Computed values

Within r²SCAN+rVV10, orthorhombic BaCdGeTe₄ (Ama2, No. 40) is found to have a density ρ of 5.41 g/cm³, a decomposition energy (negative if stable) of 19 meV atom⁻¹ and a cohesive energy of 3.31 eV/atom.
Experimentally, Zr3Al3C5 (P63/mmc) has a density of 5.02 g/cm³ (ceramic). hexagonal Zr₃Al₃C₅ (P6₃/mmc, No. 194) was studied in DFT (PBEsol), where its density ρ equals 5.21 g/cm³, its decomposition energy (negative if stable) equals -3 meV atom⁻¹ and its electronic DOS g(E_F) equals 0.09 per eV per atom.
orthorhombic Pb₃Ti₂O₇ (Imm2, No. 44) was studied in DFT (r2SCAN), where its density ρ equals 7.86 g/cm³ and its cohesive energy equals 5.43 eV/atom.
Within DFT (r2SCAN), trigonal La₃Al₄Si₆ (P3̄m1, No. 164) is found to have a density ρ of 4.07 g/cm³, a decomposition energy (negative if stable) of 1 meV atom⁻¹, a cohesive energy of 4.69 eV/atom and an electronic DOS g(E_F) of 0.34 per eV per atom.
Measurements on MgCr2O4 (Fd-3m) find a density of 4.39 g/cm³ (293 K). Within r²SCAN+U, cubic magnesium chromite (Fd3̄m, No. 227) is found to have a density ρ of 4.39 g/cm³ and a decomposition energy (negative if stable) of -54 meV atom⁻¹.
rhombohedral Li₃In₂ (R3̄m, No. 166) was studied in DFT (r2SCAN), where its density ρ equals 4.40 g/cm³, its decomposition energy (negative if stable) equals -7 meV atom⁻¹, its cohesive energy equals 2.28 eV/atom and its electronic DOS g(E_F) equals 0.20 per eV per atom.
Within DFT (r2SCAN), monoclinic K₂HfTe₃ (C2/m, No. 12) is found to have a density ρ of 5.02 g/cm³, a decomposition energy (negative if stable) of -16 meV atom⁻¹ and a cohesive energy of 3.67 eV/atom.
Ni9SiSb2 (P-3m1) was studied in DFT (r2SCAN), where its density ρ equals 9.33 g/cm³, its decomposition energy (negative if stable) equals 53 meV atom⁻¹, its cohesive energy equals 4.48 eV/atom and its electronic DOS g(E_F) equals 0.63 per eV per atom.